Calculated properties

Q: What does RPBE ΔSCF on r2SCAN+rVV10 geometries give for a surface W atom (bonded to 10 W, and to O and C of the adsorbate; level with the adsorbate-free surface's top heavy atom; one of 2 alike) beside intact adsorbed CoCp(CO)2 on clean W(110) (θ = 0.88 nm⁻²) (remark: its lab check passed, but had no case like this; at best metastable, as a reacted form is lower)?
A: The W 4f7/2 BE (vs. E_F, one-point calibration to experiment) is 31.47 eV and the W 4f7/2 binding energy shift relative to the substrate peak is 0.07 eV.